First-principles data

crystal; symmetry; case; functional; remark; result
TaMoRuPt; Ama2; -; HSE06; -; heat of formation -0.2 eV atom⁻¹
ordered Mg0.25Hg0.25Zn0.5S; R3m; -2.4% biaxial strain in the (0001) plane; HSE06; -; "a-axis length 3.864 angstrom; cell length c 39.72 angstrom; mass per unit volume 4.695 g/cm3; average nearest-neighbour interatomic distance 2.372 angstrom; shortest center-to-vertex distance in the Mg coordination polyhedron 2.406 angstrom; largest Mg–ligand distance in the first coordination shell 2.445 angstrom"
LiZrRhPb; F-43m; -; BLYP; -; "G_VRH 39.24 GPa; isotropic Young's modulus in the Voigt–Reuss–Hill (VRH) scheme 104.0 GPa; c11 132.5 GPa; c12 82.43 GPa; c44 53.01 GPa"
Sc3AlSi2; Immm; -; vdW-DF3-opt2; -; N(E) within ~0.4 eV of EF 0.568 states/eV per atom
ordered LaSn0.25Ge0.75; Cm; -; r2SCAN; -; volume 28 Å³ per atom
LaNi2Si; Pmmn; -; HSE06; -; softest optical mode frequency at q = 0 (negative if unstable) 64.63 cm^-1
HfTi2AlC4; Pmmm; on the lattice of HfZr2AlC4; LDA; -; N(E) within ~0.2 eV of EF 0.396 states/eV per atom
Pd4Te; P-421c; -; PET-MAD-S 1.6 (machine-learned potential); -; "c44 30.94 GPa; highest Γ-point phonon frequency of the simulation cell 217.9 cm^-1; ν (Hill average) 0.402; vL (polycrystal) 4.042 km s⁻¹; transverse elastic wave velocity in the polycrystal 1.637 km s⁻¹; ΘD (elastic) 214.1 K"
Ni5Al3; Cmmm; +2% biaxial strain in the (100) plane, other dimensions held; PBEsol; -; "N(E) within ~0.2 eV of EF 0.523 states/eV per atom; strain energy Es 10.88 meV atom⁻¹; half-trace of the in-plane stress tensor (compression negative) 7.162 GPa"
ordered CuIn0.5Ga0.5Se2; I-4; +2% uniaxial strain along [110]; PBEsol; -; "strain energy Es 1.985 meV atom⁻¹; uniaxial tensile stress (negative in compression) 1.409 GPa"
SrNi4O8; R-3m; -; rMS-RPBEl; -; net magnetization 0.1 μ_B/atom
ordered W0.75Mo0.25Si2; P4/mmm; -; PBEsol; -; heat of formation -0.5 eV atom⁻¹
Hg2Mn3S2Te3; R3m; -; HSE06; not the ground state; max. atomic spin moment ms 4.634 Bohr magnetons
ordered In2Sb0.5P0.5Bi; I-4; -; PET-MAD-S 1.6+D3(BJ) (machine-learned potential); -; "transverse elastic wave velocity in the polycrystal 1.815 km s⁻¹; ΘD (elastic) 187.5 K"
BaCaPdO4; P2/m; -; HSE06; -; calculated VBM–CBM gap 2.3 eV
ordered AlSe0.75S0.25; Cm; -; PET-OMAD-S+D3(BJ) (machine-learned potential); -; bulk elastic modulus 37 GPa
WAs2; C2/m; +1% biaxial strain in the (001) plane; CHGNet 0.3.0 (machine-learned potential); -; "strain energy Es 1.372 meV atom⁻¹; half-trace of the in-plane stress tensor (compression negative) 1.280 GPa"
Sc2N; R-3m; -; rVV10; -; heat of formation -1.3 eV atom⁻¹
VNiAs; P-62m; -; r2SCAN; -; heat of formation -0.4 eV atom⁻¹
HfTa2; P6/mmm; -; r2SCAN; -; "mass per unit volume 15.16 g/cm3; average nearest-neighbour interatomic distance 2.835 angstrom; a-axis length 4.875 angstrom; cell length c 2.876 angstrom; average nearest-neighbor distance at the 11-coordinate Ta site 3.014 angstrom"
RbKS; P4/nmm; -; PBEsol; -; volume 32 Å³ per atom
ordered AuBr0.5I0.5; P4_2cm; -; r2SCAN+D3(BJ); without LO-TO splitting; maximum zone-center phonon frequency (no LO-TO splitting) 225 cm^-1
TiMoCN; P-6; on the lattice of ZrMoCN; PBEsol; -; "phonon contribution to the basal-plane electrical resistivity at 300 K 97.45 μΩ·cm; c-axis electron-phonon resistivity at 300 K 110.3 μΩ·cm; electron-phonon coupling constant λ 0.856; electron MFP at 300 K 1.915 nm"
Cs4TlBr5; I4; -; MACE-MPA-0 (machine-learned potential); -; "c44 3.02 GPa; ν (Hill average) 0.288; vL (polycrystal) 1.999 km s⁻¹; transverse elastic wave velocity in the polycrystal 1.091 km s⁻¹; ΘD (elastic) 99.74 K"